Simulation summary

| Compound | Symmetry | System | Method | Remark | Result |
|---|---|---|---|---|---|
| low quartz (SiO2) | - | Ga incorporated on the Si sublattice (Ga_Si), 1 in 9 | DFT-PBEsol | - | a-axis lattice constant 5.052 angstrom; unit-cell parameter c 5.479 angstrom; average bond length at the dopant site (4 nearest neighbors) 1.812 angstrom; ΔV/V (per-atom volumes) 3.175 % |
| Li4SrN2 | I41/amd | - | MACE-MPA-0 (machine-learned potential) | - | C44 15.17 GPa; Poisson's ratio from the Hill-averaged bulk and shear moduli 0.284; longitudinal wave velocity of the polycrystalline aggregate 5.858 km s⁻¹; polycrystalline shear wave velocity 3.219 km s⁻¹; elastic-constant Debye temperature T_D 444.1 K |
| NaLiNb2O6 | R3 | Ru incorporated on the Nb sublattice (Ru_Nb) (site 2 of 2), 1 in 8 | DFT-PBE | - | substitution energy E_sub 6.98 eV |
| NbSTe | R3m | - | PBE+D3(BJ) | - | average volume per atom 21.6 Å3/atom |
| ordered AlSe0.5S0.5 | - | nanosheet | DFT-PBE | - | ionization potential 6.01 eV |
| Ir4Pt | I4/m | (110) facet, 12.9 Å film | DFT-PBEsol | - | specific surface energy 3.34 J m⁻² |
| Ca2CuAl7 | P4mm | neutral Ca vacancy (next to 12 Al and 4 Cu), 40-atom cell, from the pure elements | PBE+D4 | doubtful: it includes the strain energy of another functional's geometry | E_form 3.07 eV |
| TiWCP | P-6m2 | - | DFT-PBE | - | a-axis lattice constant 3.187 angstrom; unit-cell parameter c 11.42 angstrom |